## ThUPdPt5 (P4/mmm)
r²SCAN+rVV10 results
remark: the magnetic order is undecided
net moment: 0.00 μB/atom

## K2Al2Sb2O7 (P-3m1)
r²SCAN results
bulk modulus: 52 GPa

## Sr3UO6 (P21/c)
r²SCAN+rVV10 results
net moment: 0.00 μB/atom

## Rb2MgHgF6 (P4/mmm)
r²SCAN results
volume: 15.9 Å³/atom

## BaCuAs (P63/mmc)
PBEsol results
energy of formation: -0.77 eV/atom

## PbSnF6 (R-3)
HSE06 results
net moment: 0.00 μB/atom

## Li2Mg(CO3)2 (P-1)
HSE06 results
energy of formation: -2.02 eV/atom

## Hf2SCl2 (R-3m)
r²SCAN+rVV10 results
net moment: 0.00 μB/atom

## W9In (P4/mmm)
r²SCAN results
energy of formation: 0.17 eV/atom

## CuSnO3 (Cc)
r²SCAN results
volume: 11.2 Å³/atom

## NaFe5WO11 (P63mc)
r²SCAN+U results
energy of formation: -1.81 eV/atom

## Li2ZrAs2 (P-3m1)
r²SCAN results
shear modulus: 46.3 GPa
Young's modulus: 111 GPa